Simulation summary

a free-standing (001) slab of monoclinic (P21/c) Hf0.5Zr0.5O2 with 6 cation layers (Hf and Zr in alternate planes, 2×1 cell, bare, doped with 1 Ba for Hf and 1 O vacancy per 53 Å² cell, dopants in the middle layers) was studied in r2SCAN+rVV10 (remark: not checked against measurements), where its ⟨ECoN⟩ of Ba equals 6.9, its mean Ba bond distance equals 2.577 angstrom, its average Bader effective charge of Ba equals 1.55 e, its distance from the O vacancy to the nearest Ba atom equals 2.40 angstrom and its mean per-bond change in bond vector at large distances from the dopants equals 0.14 angstrom.
Within HSE06-D3(BJ)//r2SCAN+rVV10, the reaction SrI2* → Sr vacancy + SrI2(g) at a top Sr atom (originally bonded to 7 F) on (111) SrF2 (1.29 nm² cell) (remark: not checked against measurements; a state may be metastable) is found to have a desorption energy of the volatile etch product of 6.51 eV.